Relaxed structures from a DFT study of these cases:
- a Ga vacancy with added H near the interface of Al2O3 on GaN(0001)
- a Ga vacancy near the interface of Al2O3 on GaN(0001)

They can include metastable forms and reference structures, such as a clean host or a free molecule. Learned potentials proposed many of the starting structures, and made any amorphous part.

A periodic cell (Al52Ga74H5N75O79, charge -2), relaxed in HSE06:
285
Lattice="11.4785 0 0 -0.4415 11.47 0 -0.3313 -0.3754 23.6772" pbc="T T T"
N 7.866 5.502 0.036
N 0.793 10.093 0.025
N 8.744 2.46 0.111
N 2.528 4.011 0.076
N 10.959 4.79 0.122
N 6.963 8.559 0.144
N 6.542 0.177 0.227
N 0.337 1.694 0.188
N 4.75 6.271 0.165
N 1.686 7.067 0.247
N 3.907 9.37 0.181
N 10.049 7.837 0.279
N 9.157 10.893 0.273
Ga 5.162 1.487 0.683
Ga 2.158 2.199 0.71
Ga 7.36 3.743 0.686
Ga 2.545 10.632 0.749
Ga 10.479 3.014 0.783
Ga 4.313 4.476 0.76
Ga 1.228 5.25 0.813
Ga 9.582 6.01 0.811
Ga 6.558 6.756 0.779
Ga 3.481 7.579 0.825
Ga 0.345 8.363 0.839
Ga 5.67 9.834 0.834
Ga 10.967 11.343 0.804
Ga 8.302 0.734 0.859
Ga 8.688 9.087 0.887
N 5.188 1.45 2.656
N 2.115 2.212 2.662
N 10.502 2.982 2.72
N 7.397 3.736 2.672
N 4.309 4.497 2.71
N 1.229 5.271 2.741
N 9.615 6.023 2.748
N 6.532 6.793 2.728
N 3.439 7.568 2.747
N 2.54 10.629 2.695
N 10.955 11.381 2.729
N 8.288 0.699 2.773
N 0.356 8.339 2.757
N 8.723 9.096 2.795
N 5.651 9.861 2.757
Ga 5.64 3.22 3.346
Ga 6.508 0.191 3.383
Ga 3.43 0.941 3.354
Ga 0.356 1.702 3.372
Ga 8.73 2.488 3.386
Ga 2.548 3.983 3.376
Ga 10.944 4.758 3.406
Ga 7.845 5.508 3.373
Ga 4.762 6.282 3.371
Ga 1.672 7.057 3.412
Ga 10.064 7.815 3.408
Ga 6.959 8.578 3.419
Ga 3.867 9.365 3.385
Ga 0.796 10.12 3.427
Ga 9.183 10.889 3.412
N 6.513 0.186 5.319
N 3.422 0.949 5.285
N 0.352 1.708 5.301
N 8.742 2.473 5.33
N 5.645 3.228 5.293
N 2.542 3.994 5.321
N 10.944 4.76 5.346
N 7.852 5.521 5.314
N 4.762 6.292 5.312
N 1.669 7.051 5.335
N 10.062 7.819 5.333
N 6.964 8.591 5.348
N 3.867 9.355 5.309
N 0.783 10.115 5.337
N 9.177 10.882 5.331
Ga 4.315 4.503 5.936
Ga 8.293 0.675 5.982
Ga 5.172 1.445 5.966
Ga 2.102 2.2 5.98
Ga 10.52 2.963 5.997
Ga 7.409 3.74 5.961
Ga 1.228 5.281 6.008
Ga 9.619 6.045 5.985
Ga 6.532 6.801 5.959
Ga 3.427 7.578 5.962
Ga 8.752 9.1 5.985
Ga 5.62 9.871 5.979
Ga 2.53 10.632 6.037
Ga -0.08 -0.085 6.053
Ga 0.352 8.352 6.069
N 11.292 0.017 7.904
N 8.254 0.678 7.924
N 5.179 1.484 7.903
N 2.1 2.207 7.934
N 10.513 2.997 7.948
N 7.411 3.746 7.905
N 4.318 4.517 7.877
N 9.581 6.024 7.926
N 6.538 6.812 7.901
N 3.434 7.569 7.906
N 0.321 8.199 7.927
N 8.761 9.092 7.928
N 5.654 9.867 7.917
N 2.662 10.67 7.887
N 1.237 5.242 7.972
Ga 6.486 0.203 8.54
Ga 8.745 2.449 8.521
Ga 5.638 3.239 8.503
Ga 2.572 3.967 8.536
Ga 4.761 6.309 8.486
Ga 6.991 8.62 8.509
Ga 3.827 9.389 8.52
Ga 3.401 0.894 8.559
Ga 0.343 1.639 8.594
Ga 10.908 4.777 8.562
Ga 7.841 5.528 8.551
Ga 1.655 7.091 8.556
Ga 10.106 7.815 8.564
Ga 9.229 10.892 8.552
H 0.822 9.95 9.658
N 5.63 3.26 10.44
N 4.781 6.319 10.418
N 6.477 0.251 10.506
N 3.397 0.932 10.546
N 8.736 2.462 10.471
N 2.602 3.972 10.511
N 7.807 5.531 10.524
N 10.061 7.75 10.549
N 6.992 8.662 10.453
N 3.857 9.371 10.488
N 9.206 10.888 10.529
N 0.343 1.642 10.631
N 10.875 4.752 10.556
N 1.702 7.02 10.577
N 0.805 9.999 10.688
Ga 7.39 3.718 11.042
Ga 1.225 5.212 10.988
Ga 5.631 9.92 11.039
Ga 8.276 0.676 11.146
Ga 10.475 2.933 11.111
Ga 4.372 4.559 11.062
Ga 6.511 6.872 11.056
Ga 3.486 7.588 11.073
Ga 8.778 9.112 11.072
Ga 5.139 1.524 11.157
Ga 2.117 2.209 11.186
Ga 9.529 6.021 11.248
Ga 0.329 8.198 11.247
Ga 2.563 10.623 11.191
Ga -0.525 11.285 11.265
H 8.31 0.68 12.694
O 1.091 5.021 12.837
O 6.583 7.378 12.835
O 4.802 1.937 12.949
O 7.313 3.385 12.881
O 4.75 4.772 12.928
O 3.884 7.506 12.889
O 9.075 8.97 12.923
O 5.348 9.984 12.874
O 1.84 2.453 13.048
O 10.392 3.003 13.079
O 9.027 6.139 13.137
O -0.249 10.718 13.094
O 2.569 10.851 13.107
O 0.22 7.854 13.183
Al 8.144 7.676 13.642
Al 5.601 3.312 13.734
Al 0.511 3.572 13.766
Al 5.298 8.371 13.788
Al 8.728 2.902 13.867
Al 4.021 6.073 13.913
Al 0.827 6.369 13.928
Al 4.184 10.873 13.921
Al 10.573 9.218 14.041
Al 1.128 11.151 14.289
Al 2.837 2.411 14.527
O 8.644 1.338 14.757
O -0.306 5.251 14.831
O 2.417 6.201 14.762
Al 9.327 5.74 14.902
O 6.969 8.612 14.851
O 5.515 0.46 15.014
O 4.111 3.592 15.015
O 4.258 9.409 14.97
O 5.078 6.853 15.064
O 9.632 7.621 15.114
O 0.406 0.798 15.155
O 6.634 2.977 15.234
O 8.963 4.019 15.177
O 0.718 9.653 15.243
O 9.447 10.247 15.215
O 3.018 0.779 15.258
Al 10.139 0.503 15.351
O 1.338 3.158 15.359
Al 7.007 1.173 15.577
O 7.52 5.935 15.68
Al 7.968 9.63 15.927
Al 6.497 7.32 16.114
Al 7.461 4.214 16.29
Al 4.48 0.84 16.495
Al 2.411 6.478 16.509
O 7.25 11.082 16.538
Al 0.621 1.961 16.62
Al -0.174 5.045 16.621
Al 4.351 3.954 16.736
Al 4.062 9.148 16.654
O 10.326 1.42 16.836
O 2.57 8.211 16.843
O 0.753 6.445 16.94
Al 0.977 9.123 16.889
O 9.725 5.822 16.972
Al 9.615 7.606 17.011
O 7.969 8.279 17.085
O 6.142 1.421 17.199
O 3.823 2.368 17.316
O 5.322 8.051 17.348
O 5.926 4.508 17.388
O 3.244 5.218 17.419
O 10.775 8.887 17.44
O -0.043 3.534 17.506
O 3.967 10.744 17.454
O 8.509 3.81 17.774
Al 9.578 2.456 18.014
Al 7.153 0.353 18.057
O 1.48 1.383 18.111
O 1.553 9.861 18.477
O 8.498 1.179 18.738
Al 9.065 5.352 18.694
Al 3.332 2.336 19.008
O 9.698 7.223 19.007
Al 5.067 7.682 19.063
Al 10.265 9.29 19.122
Al 1.522 -0.016 19.205
Al 5.899 4.644 19.212
O 5.904 10.793 19.239
O 2.135 3.678 19.341
O 8.676 10.117 19.349
Al 4.083 10.653 19.348
O -0.638 11.01 19.32
Al 0.309 3.462 19.38
O 10.713 4.957 19.442
Al 2.932 5.321 19.372
O 4.651 6.016 19.421
O 3.74 8.814 19.414
O 10.559 2.192 19.505
O 1.682 6.645 19.473
O 3.391 0.606 19.591
Al 9.853 0.497 19.673
O 4.818 3.283 19.692
O 7.545 5.204 19.709
Al 1.939 8.45 19.65
Al -0.194 6.662 19.807
O 6.49 8.101 19.937
Al 7.108 9.689 19.864
O 0.116 8.497 20.077
O 1.58 -0.275 21.13
O 6.739 2.109 21.346
O 0.54 3.631 21.304
O 3.055 5.13 21.297
O 3.972 10.624 21.311
O 9.308 0.628 21.403
O 3.398 2.287 21.533
O 5.811 4.787 21.53
O 10.778 6.316 21.547
O 2.039 8.663 21.464
Al 5.247 2.954 21.582
O 8.969 3.86 21.584
O 7.24 9.759 21.629
Al 3.161 0.457 21.682
Al 7.609 5.134 21.667
O 8.02 6.926 21.72
O 4.825 7.647 21.735
O 10.023 9.264 21.724
Al 0.476 9.6 21.768
Al 8.349 2.139 21.91
Al 2.236 3.647 21.873
Al 10.613 4.521 21.925
Al 6.629 8.072 21.895
Al 4.479 5.901 21.988
Al 3.662 9.01 22.013
Al 9.63 7.527 22.138
Al 8.762 10.478 22.139
H -0.018 1.3 22.847
H 6.247 -0.229 22.887
H 1.35 6.716 22.907
N 3.094 0.517 23.643
N 5.26 2.873 23.645

A periodic cell (Al52Ga74H5N75O79, charge +5, net moment 1 μB), relaxed in HSE06:
285
Lattice="11.4785 0 0 -0.4415 11.47 0 -0.3313 -0.3754 23.6772" pbc="T T T"
N 7.877 5.487 0.047
N 0.816 10.083 0.038
N 8.755 2.452 0.106
N 2.54 4.003 0.075
N 10.967 4.786 0.129
N 6.559 0.167 0.246
N 0.35 1.694 0.184
N 4.771 6.256 0.173
N 1.707 7.055 0.247
N 6.985 8.546 0.164
N 3.935 9.357 0.208
N 10.054 7.83 0.274
N 9.174 10.9 0.252
Ga 5.176 1.478 0.675
Ga 2.172 2.195 0.683
Ga 7.362 3.734 0.669
Ga 2.564 10.624 0.727
Ga 8.319 0.727 0.845
Ga 10.485 3.013 0.762
Ga 4.318 4.471 0.75
Ga 1.237 5.246 0.796
Ga 9.589 6.013 0.795
Ga 6.567 6.752 0.781
Ga 3.496 7.571 0.819
Ga 0.352 8.347 0.802
Ga 5.69 9.827 0.84
Ga 10.979 11.342 0.767
Ga 8.707 9.097 0.865
N 5.2 1.455 2.671
N 2.125 2.221 2.66
N 10.505 2.987 2.72
N 7.4 3.738 2.676
N 4.314 4.507 2.717
N 1.233 5.271 2.74
N 6.536 6.806 2.744
N 0.353 8.318 2.74
N 2.554 10.637 2.701
N 10.962 11.393 2.724
N 8.301 0.701 2.784
N 9.613 6.025 2.75
N 3.444 7.577 2.761
N 8.732 9.113 2.803
N 5.658 9.869 2.784
Ga 3.443 0.958 3.313
Ga 0.369 1.719 3.324
Ga 5.649 3.228 3.333
Ga 0.798 10.098 3.317
Ga 6.525 0.199 3.377
Ga 8.737 2.493 3.368
Ga 2.557 3.99 3.354
Ga 10.947 4.761 3.381
Ga 7.848 5.506 3.36
Ga 4.772 6.289 3.364
Ga 1.679 7.047 3.378
Ga 10.058 7.809 3.371
Ga 6.974 8.585 3.415
Ga 3.878 9.369 3.364
Ga 9.198 10.897 3.39
N 6.529 0.209 5.343
N 3.419 0.978 5.289
N 0.366 1.73 5.299
N 8.74 2.486 5.335
N 5.634 3.25 5.301
N 2.541 4.02 5.321
N 10.935 4.768 5.345
N 7.833 5.538 5.317
N 4.749 6.336 5.326
N 1.658 7.057 5.333
N 10.039 7.82 5.33
N 3.842 9.401 5.346
N 0.773 10.072 5.26
N 6.965 8.631 5.373
N 9.225 10.909 5.376
Ga 2.485 10.677 5.833
Ga -0.012 -0.065 5.854
Ga 5.183 1.475 5.932
Ga 7.399 3.758 5.942
Ga 4.312 4.541 5.918
Ga 3.407 7.603 5.949
Ga 0.322 8.312 5.931
Ga 8.309 0.7 5.965
Ga 2.111 2.251 5.957
Ga 10.508 2.982 5.956
Ga 1.215 5.286 5.978
Ga 9.593 6.039 5.956
Ga 6.524 6.83 5.95
Ga 8.753 9.119 5.975
Ga 5.613 9.903 5.963
N 2.174 10.765 7.841
N 8.343 0.668 7.945
N 5.153 1.473 7.901
N 2.1 2.282 7.948
N 10.514 2.951 7.938
N 7.396 3.755 7.899
N 4.303 4.577 7.869
N 9.568 6.031 7.918
N 6.521 6.871 7.905
N 3.363 7.656 7.921
N 0.264 8.205 7.899
N 5.533 9.934 7.933
N -0.08 11.341 7.863
N 1.19 5.299 7.966
N 8.772 9.141 7.952
H 0.459 9.119 8.285
Ga 8.721 2.484 8.543
Ga 5.617 3.292 8.497
Ga 2.567 4.076 8.544
Ga 7.807 5.551 8.55
Ga 4.743 6.369 8.486
Ga 6.939 8.671 8.52
N 1.011 10.915 8.458
Ga 6.504 0.234 8.561
Ga 10.879 4.783 8.573
Ga 1.645 7.072 8.607
Ga 10.002 7.772 8.62
Ga 3.78 9.405 8.598
Ga 3.433 1.117 8.658
Ga 0.387 1.832 8.699
Ga 9.182 10.871 8.668
N 5.58 3.3 10.421
N 4.733 6.394 10.411
N 6.459 0.292 10.503
N 8.702 2.501 10.475
N 2.565 4.065 10.503
N 10.839 4.798 10.547
N 7.777 5.577 10.512
N 6.972 8.745 10.455
N 3.746 9.469 10.527
N 3.338 0.974 10.581
N 0.321 1.714 10.647
N 1.634 7.137 10.602
N 10.05 7.804 10.583
N 9.262 10.938 10.595
Ga 7.342 3.768 11.048
Ga 1.178 5.291 11.021
Ga 6.48 6.922 11.034
Ga 4.349 4.621 11.074
Ga 3.444 7.639 11.124
Ga 5.6 9.976 11.078
Ga 8.239 0.737 11.166
Ga 5.135 1.572 11.18
Ga 2.097 2.328 11.23
Ga 10.415 3.01 11.155
Ga 8.761 9.149 11.152
Ga 9.487 6.044 11.29
Ga 2.506 10.706 11.334
Ga 0.261 8.229 11.426
O 0.693 10.106 11.379
Ga -0.164 0.028 11.515
H 8.315 0.616 12.697
O 1.006 5.115 12.835
O 6.564 7.422 12.789
O 7.247 3.387 12.856
O 4.696 4.768 12.927
O 3.869 7.554 12.908
O 5.36 10.022 12.905
O 4.795 1.899 12.951
O 1.768 2.573 13.033
O 9.136 8.96 12.985
O 10.314 3.014 13.07
O 8.998 6.148 13.155
O 0.192 7.879 13.323
O 2.587 10.942 13.255
O -0.057 0.103 13.536
Al 8.098 7.66 13.635
Al 5.543 3.3 13.754
Al 0.386 3.695 13.785
Al 5.315 8.36 13.838
Al 8.624 2.899 13.882
Al 4.009 6.091 13.915
Al 0.814 6.375 14.045
Al 4.243 10.861 13.997
Al 1.136 11.154 14.308
Al 10.472 8.951 14.362
Al 2.71 2.51 14.53
O 8.573 1.283 14.705
O -0.371 5.217 14.819
O 2.434 6.181 14.765
O 6.993 8.541 14.849
Al 10.137 0.422 14.919
O 4.083 3.541 15.027
Al 9.273 5.705 14.955
O 5.102 6.84 15.037
O 4.328 9.424 15.024
O 5.224 0.6 15.153
O 6.633 2.925 15.195
O 8.952 3.973 15.179
O 9.645 7.556 15.203
O 0.593 9.735 15.239
O 9.407 10.197 15.243
O 1.272 3.293 15.334
O 2.171 0.978 15.392
Al 6.936 1.137 15.565
O 7.519 5.87 15.701
Al 7.932 9.575 15.964
Al 6.502 7.257 16.15
O 10.803 1.345 16.288
Al 7.467 4.124 16.319
O 7.018 10.971 16.385
Al 2.425 6.482 16.52
Al 0.98 2.002 16.639
Al -0.165 4.996 16.617
Al 4.086 9.138 16.715
Al 4.669 0.873 16.829
Al 4.349 3.948 16.751
O 0.739 6.435 16.821
O 2.557 8.235 16.771
Al 0.973 9.134 16.915
O 9.717 5.743 17.04
O 7.953 8.23 17.113
Al 9.603 7.539 17.179
O 6.287 1.451 17.284
O 3.816 2.344 17.341
O 5.944 4.443 17.385
O 3.245 5.204 17.41
O 5.313 7.991 17.354
O 10.783 8.872 17.418
O -0.01 3.455 17.478
O 4.025 10.733 17.534
Al 9.869 2.298 17.688
O 8.607 3.579 17.695
Al 7.288 0.249 17.995
O 1.588 1.421 18.241
O 8.838 0.924 18.265
O 1.597 9.845 18.467
Al 9.086 5.049 18.673
O 9.776 7.303 19.041
Al 3.295 2.311 19.077
Al 5.094 7.644 19.083
Al 10.313 9.247 19.144
Al 5.898 4.6 19.216
O 6.009 10.791 19.24
Al 1.58 -0.06 19.255
O -0.573 10.97 19.301
O 10.593 2.124 19.367
Al 0.316 3.414 19.411
O 2.131 3.693 19.361
O 10.738 4.921 19.434
Al 2.937 5.32 19.386
O 4.667 5.979 19.425
O 1.693 6.644 19.419
O 3.785 8.801 19.425
O 8.727 10.079 19.388
Al 4.185 10.628 19.441
Al 9.917 0.454 19.604
O 3.478 0.569 19.634
O 4.812 3.252 19.689
O 7.579 5.092 19.663
Al 1.981 8.438 19.67
Al -0.174 6.651 19.814
O 6.52 8.06 19.945
Al 7.162 9.637 19.88
O 0.182 8.502 20.118
O 1.632 -0.308 21.145
O 9.3 0.627 21.323
O 6.75 2.089 21.334
O 0.529 3.567 21.317
O 3.053 5.131 21.31
O 4.047 10.599 21.359
O 3.4 2.274 21.526
Al 5.256 2.933 21.546
O 5.832 4.762 21.517
O 10.803 6.292 21.549
O 2.091 8.631 21.491
O 8.989 3.838 21.58
Al 7.629 5.1 21.628
O 7.264 9.722 21.646
Al 3.207 0.435 21.676
O 8.034 6.88 21.718
O 10.053 9.248 21.741
O 4.858 7.62 21.756
Al 0.51 9.563 21.755
Al 8.363 2.121 21.884
Al 2.238 3.635 21.854
Al 10.625 4.506 21.919
Al 6.655 8.038 21.891
Al 4.499 5.879 21.976
Al 3.706 8.982 22.029
Al 9.643 7.509 22.112
Al 8.787 10.473 22.093
H 0 1.311 22.841
H 6.259 -0.249 22.903
H 1.387 6.702 22.905
N 3.118 0.51 23.654
N 5.271 2.859 23.65

A periodic cell (Al52Ga74H5N75O79, charge +5, net moment 1 μB), relaxed in HSE06:
285
Lattice="11.4785 0 0 -0.4415 11.47 0 -0.3313 -0.3754 23.6772" pbc="T T T"
N 7.872 5.486 0.041
N 8.755 2.449 0.101
N 2.539 4.001 0.077
N 10.967 4.78 0.135
N 0.813 10.081 0.055
N 6.554 0.164 0.238
N 0.349 1.685 0.206
N 4.766 6.254 0.168
N 6.977 8.542 0.157
N 3.928 9.354 0.215
N 1.7 7.051 0.252
N 10.056 7.822 0.275
N 9.175 10.893 0.267
Ga 5.183 1.479 0.661
Ga 2.176 2.195 0.675
Ga 7.368 3.731 0.656
Ga 4.325 4.465 0.738
Ga 2.568 10.621 0.725
Ga 8.311 0.729 0.827
Ga 10.48 3.01 0.756
Ga 1.237 5.237 0.794
Ga 9.582 5.999 0.788
Ga 6.568 6.741 0.764
Ga 3.496 7.558 0.806
Ga 0.35 8.336 0.802
Ga 8.699 9.078 0.849
Ga 5.695 9.822 0.825
Ga 10.978 11.333 0.779
N 5.198 1.454 2.669
N 2.125 2.22 2.665
N 10.499 2.985 2.722
N 7.401 3.732 2.675
N 4.315 4.498 2.714
N 1.229 5.263 2.744
N 6.533 6.794 2.739
N 2.558 10.633 2.724
N 8.285 0.703 2.772
N 9.61 6.017 2.75
N 3.441 7.563 2.756
N 0.351 8.313 2.754
N 8.722 9.091 2.791
N 5.663 9.864 2.777
N 10.955 11.384 2.773
Ga 3.446 0.968 3.293
Ga 0.368 1.744 3.291
Ga 5.647 3.231 3.318
Ga 2.559 3.997 3.342
Ga 7.839 5.503 3.344
Ga 4.769 6.279 3.344
Ga 3.892 9.346 3.325
Ga 0.808 10.081 3.3
Ga 9.143 10.879 3.327
Ga 6.51 0.196 3.358
Ga 8.726 2.494 3.354
Ga 10.941 4.764 3.371
Ga 1.68 7.037 3.366
Ga 10.047 7.799 3.355
Ga 6.96 8.568 3.393
N 6.516 0.2 5.337
N 3.421 0.974 5.303
N 0.361 1.729 5.316
N 8.738 2.478 5.337
N 5.636 3.245 5.299
N 2.539 4.011 5.32
N 10.934 4.762 5.348
N 7.833 5.531 5.314
N 4.748 6.321 5.318
N 1.658 7.05 5.329
N 10.036 7.816 5.323
N 3.863 9.367 5.33
N 0.783 10.085 5.322
N 9.165 10.886 5.345
N 6.958 8.614 5.364
Ga 11.386 -0.069 5.569
Ga 2.549 10.656 5.718
Ga 5.194 1.48 5.932
Ga 7.399 3.756 5.935
Ga 4.314 4.531 5.908
Ga 9.589 6.031 5.948
Ga 6.52 6.813 5.936
Ga 3.411 7.575 5.937
Ga 0.314 8.282 5.929
Ga 8.284 0.704 5.952
Ga 2.115 2.251 5.958
Ga 10.494 2.986 5.963
Ga 1.215 5.276 5.972
Ga 8.737 9.09 5.958
Ga 5.627 9.891 5.95
N 8.319 0.672 7.939
N 5.167 1.492 7.902
N 2.118 2.309 7.944
N 10.515 2.953 7.947
N 7.407 3.754 7.899
N 4.313 4.573 7.866
N 9.565 6.03 7.916
N 6.519 6.857 7.9
N 3.366 7.632 7.914
N 0.254 8.166 7.89
N 8.754 9.119 7.941
N 5.543 9.928 7.926
N 1.19 5.293 7.966
N 2.313 10.835 7.995
N 1.047 10.733 8.135
N 0.469 -0.087 8.176
H 0.465 9.098 8.227
Ga 5.631 3.3 8.498
Ga 2.581 4.096 8.548
Ga 7.81 5.547 8.549
Ga 4.748 6.353 8.485
Ga 6.925 8.645 8.516
Ga 6.48 0.237 8.562
Ga 8.724 2.486 8.551
Ga 10.876 4.79 8.575
Ga 1.646 7.06 8.606
Ga 9.996 7.764 8.624
Ga 3.823 9.352 8.595
Ga 3.451 1.156 8.661
Ga 0.423 1.901 8.72
Ga 9.029 10.827 8.7
N 5.585 3.305 10.424
N 4.739 6.396 10.412
N 6.455 0.294 10.505
N 8.703 2.502 10.483
N 2.569 4.074 10.508
N 10.839 4.805 10.55
N 7.781 5.58 10.513
N 6.975 8.746 10.451
N 3.76 9.466 10.522
N 3.338 0.99 10.589
N 1.639 7.141 10.6
N 10.051 7.81 10.584
N 9.247 10.94 10.596
N 0.326 1.736 10.662
Ga 1.178 5.297 11.026
Ga 6.484 6.921 11.042
Ga 7.344 3.775 11.054
Ga 4.354 4.625 11.082
Ga 3.449 7.637 11.129
Ga 5.607 9.976 11.084
Ga 8.227 0.748 11.182
Ga 5.14 1.581 11.187
Ga 10.412 3.022 11.171
Ga 8.759 9.142 11.166
Ga 2.106 2.342 11.25
Ga 9.489 6.048 11.299
O 0.707 10.128 11.267
Ga 2.534 10.714 11.338
Ga 0.268 8.239 11.412
Ga -0.163 0.039 11.505
H 8.303 0.599 12.709
O 1.001 5.125 12.838
O 6.574 7.429 12.792
O 7.248 3.391 12.859
O 4.697 4.771 12.932
O 3.875 7.557 12.909
O 5.359 10.027 12.908
O 4.801 1.902 12.955
O 1.772 2.586 13.046
O 9.134 8.963 12.989
O 10.313 3.019 13.082
O 9.003 6.147 13.159
O 0.2 7.9 13.312
O 2.584 10.931 13.252
O -0.052 0.084 13.518
Al 8.106 7.658 13.653
Al 5.544 3.303 13.764
Al 0.384 3.708 13.799
Al 5.321 8.363 13.847
Al 8.617 2.906 13.897
Al 4.011 6.095 13.921
Al 0.813 6.389 14.048
Al 4.244 10.863 14.006
Al 1.137 11.155 14.315
Al 10.473 8.962 14.364
Al 2.71 2.52 14.547
O 8.571 1.282 14.701
O -0.367 5.224 14.822
O 2.434 6.189 14.763
Al 10.134 0.426 14.92
O 6.992 8.548 14.853
O 4.091 3.544 15.035
Al 9.276 5.707 14.97
O 5.105 6.846 15.038
O 4.33 9.427 15.03
O 5.221 0.605 15.159
O 6.643 2.928 15.197
O 8.956 3.976 15.191
O 9.64 7.565 15.194
O 0.59 9.738 15.242
O 9.405 10.203 15.243
O 1.275 3.301 15.344
O 2.171 0.98 15.389
Al 6.936 1.139 15.572
O 7.517 5.874 15.698
Al 7.931 9.58 15.971
Al 6.502 7.261 16.159
O 10.803 1.351 16.281
Al 7.467 4.131 16.333
O 7.019 10.977 16.392
Al 2.426 6.489 16.521
Al 0.976 2.007 16.648
Al -0.163 5.005 16.627
Al 4.086 9.142 16.724
Al 4.669 0.878 16.84
Al 4.35 3.952 16.766
O 0.737 6.451 16.81
O 2.557 8.242 16.767
Al 0.97 9.132 16.921
O 9.716 5.752 17.026
O 7.952 8.23 17.111
Al 9.602 7.544 17.184
O 6.288 1.456 17.288
O 3.813 2.347 17.348
O 5.946 4.447 17.395
O 3.243 5.209 17.406
O 5.313 7.993 17.358
O 10.777 8.877 17.419
O -0.013 3.456 17.476
O 4.026 10.737 17.537
Al 9.868 2.311 17.696
O 8.61 3.595 17.704
Al 7.289 0.256 18.005
O 1.582 1.417 18.239
O 8.839 0.934 18.266
O 1.591 9.845 18.468
Al 9.086 5.074 18.683
O 9.769 7.291 19.036
Al 3.3 2.315 19.094
Al 5.091 7.647 19.091
Al 10.311 9.253 19.147
Al 5.901 4.605 19.237
O 6.008 10.797 19.247
Al 1.58 -0.058 19.258
O -0.575 10.972 19.304
O 10.596 2.129 19.37
Al 0.317 3.42 19.418
O 2.13 3.697 19.351
O 10.749 4.93 19.415
Al 2.935 5.322 19.392
O 4.663 5.982 19.423
O 1.693 6.648 19.416
O 3.779 8.805 19.42
O 8.723 10.081 19.374
Al 4.183 10.629 19.45
Al 9.918 0.459 19.607
O 3.472 0.566 19.632
O 4.812 3.252 19.693
O 7.581 5.104 19.667
Al 1.977 8.441 19.675
Al -0.174 6.651 19.817
O 6.518 8.068 19.946
Al 7.163 9.644 19.887
O 0.175 8.499 20.116
O 1.627 -0.308 21.149
O 9.304 0.624 21.325
O 6.756 2.093 21.322
O 0.529 3.574 21.316
O 3.05 5.13 21.307
O 4.04 10.598 21.361
O 3.39 2.272 21.517
O 5.83 4.767 21.505
O 10.801 6.288 21.547
O 2.085 8.634 21.494
Al 5.261 2.932 21.559
O 8.993 3.84 21.578
Al 7.63 5.105 21.648
O 7.271 9.726 21.65
Al 3.201 0.435 21.684
O 8.036 6.887 21.716
O 4.852 7.623 21.748
O 10.056 9.249 21.745
Al 0.506 9.565 21.766
Al 8.365 2.123 21.885
Al 2.236 3.637 21.865
Al 10.625 4.504 21.935
Al 6.653 8.041 21.895
Al 4.495 5.88 21.979
Al 3.7 8.981 22.039
Al 9.643 7.507 22.117
Al 8.792 10.476 22.108
H 6.252 -0.252 22.895
H -0.006 1.29 22.863
H 1.374 6.697 22.91
N 5.271 2.858 23.642
N 3.115 0.509 23.659
